rev-vdW-DF2 gives *CH3CH2I → *CH3CHI + *H on CO*-precovered Rh(111), 9.9 CO* nm⁻² (cell cross-section 1.01 nm^2) (remark: this method missed its lab check on clean surfaces' barriers; the clean surface's value is doubtful) an energy of the transition state less that on the clean surface, both relative to the gas of 1.36 eV.

HSE06 predicts that O_i at the a-SiO2/a-InGaZnO4 interface (model no. 2) (6.3 Å into the amorphous InGaZnO4 from interface 2, bonded to 1 Ga + 1 In + 1 Zn at charge +2, bonded to 1 Ga + 1 In + 1 Zn at charge -2) (remark: one site in one model; a metastable level; the glass itself may hold the carrier; the defect moves or rebonds away from this site; its depth differs with its charge; this method missed its lab check; includes rebonding) has a mass-weighted displacement ΔQ between the charge states (0/-1) of 24.4 amu^½ Å.

r²SCAN-D4//ωB97X-D3(BJ) predicts that the gas-phase insertion SiH3N(CH3)2 + GeH2 → CH3N(CH3)SiH2GeH3 has a reaction enthalpy at 298 K of -192.4 kJ/mol.

rev-vdW-DF2//r²SCAN+rVV10 predicts that the etch step (*O)SiF3 + HF(g) + NH3(g) → *OH + NH3(g) + SiF4(g) (HF breaking the last Si-O back bond, with NH3 as the proton's relay) on low-cristobalite SiO2(101) carrying 4.9 single silanol (≡Si–OH) sites per nm² (supercell cross-section 1.63 nm²) (remark: not checked against measurements) has a reaction energy (from the separated reactants to the separated products) of 0.03 eV, a reaction energy (from the separated reactants to the separated products, at the best site found) of -0.07 eV, a reaction energy (from the separated reactants to the adsorbed products, before desorption) of -1.04 eV and a desorption energy of both gaseous products of 1.07 eV.

RPBE//r²SCAN+rVV10 gives the reaction TiCl4 → TiCl3* + Cl* (dissociative adsorption) on bare surface of amorphous InGaZnO4 (slab area 1.16 nm² per cell) (remark: not checked against measurements; one patch of a glass that a learned potential made) an adsorption energy before reaction (negative if bound) of -0.97 eV, a reaction energy (from the separated reactants to the product) of -0.96 eV and a reaction energy (from the separated reactants to the product, at the best site found) of -1.25 eV.

r2SCAN gives an O atom (bonded to 1 Ga and 3 Zn; 3.33 Å from the defect) at an O vacancy (charge 0; the missing O was bonded to 1 Ga and 3 Zn; nearest metals Zn at 1.6 Å, Zn at 1.6 Å, Zn at 1.9 Å, Ga at 2.2 Å and Ga at 3.2 Å) in non-crystalline Ga-Zn oxide of metal composition Ga:Zn = 1:1 (remark: not checked against measurements; a learned potential made the glass; with the core hole its sign may differ) an initial-state O 1s binding-energy shift (relative to its element's mean in the defect-free film) of -0.23 eV and an initial-state O 1s binding-energy shift (relative to the same atom without the defect) of 0.10 eV.

HSE06 predicts that a manganese-for-yttrium substitution in C-type yttria (Y site with 6 O ligands, mean bond length 2.28 Å, net spin moment 4 μB when the charge is 0 and 5 μB when it is -1) (remark: the carrier changes its orbital on the way; the host also self-traps holes; from an extrapolated curve; such barriers missed their lab check, and real ones can be far lower) has a classical capture barrier from the configuration-coordinate curves (hole capture at charge -1) of 0.14 eV.

r²SCAN+rVV10 predicts that BaZrO3 (perovskite, 8 f.u.) with N-for-O substitution (×2) and O vacancy (×1) (lowest-energy configuration found, zero stress, space group Pm, pseudocubic axes with a ≤ b ≤ c) (remark: not checked against measurements; functionals disagree on whether it's polar; includes local shifts around the defects) has a mean polar displacement of Zr along a of 0.000 Å, a mean polar displacement of Zr along b of 0.013 Å, a mean polar displacement of Zr along c of 0.006 Å and an ionic polarization from formal charges of 1.9 μC/cm².

ωB97X-D3(BJ) predicts that the homogeneous gas-phase protolytic reaction between Ti(OH)3I and H2O producing Ti(OH)4 and HI has a Ti-O distance (new bond in the first product) of 1.80 Å, a Ti-O Mayer bond order (new bond in the first product) of 1.05, a Hirshfeld charge on the Ti in the first product of 0.70 e, a H-I distance (new bond in the second product) of 1.61 Å and a H-I Mayer bond order (new bond in the second product) of 0.99.

HISS predicts that Au on Ti's site in tetragonal SrTiO3 (I4/mcm) (net spin 1 μB at charge 0 and 0 μB at charge -1) (remark: one charge is never the lowest (negative U); depends on the cell's size; may include a distortion of the host itself; such values missed their lab check) has an emission width at 0 K (hole capture at charge -1) of 0.51 eV.

r²SCAN+rVV10 gives planar-constrained hexagonal h-GaN with 16.7% of the cations replaced by In (epitaxially strained to the (0001) plane of the wurtzite phase at +1% biaxial strain, single Ga40In8N48 SQS) (remark: not checked against measurements) an energy relative to the wurtzite film of 503.6 meV per formula unit.

ωB97M-V/SMD//B3LYP-D4 predicts that the third intermediate in the aqueous cleavage of the Si-N bond of Si(CH2SiH3)(OH)2-NHSiH3 (a cluster model of SiCN) by F⁻ with NH4⁺ (3 further explicit waters, etchant at 1 mol/L, its parts already together, associative path; at this point: adduct) has a Si-N Wiberg bond order (bond to the leaving group) of 0.30, an intrinsic atomic orbital charge on the central Si of 1.76 e, an intrinsic atomic orbital charge on the leaving N of -0.94 e and a Si-F Wiberg bond order (new bond) of 0.47.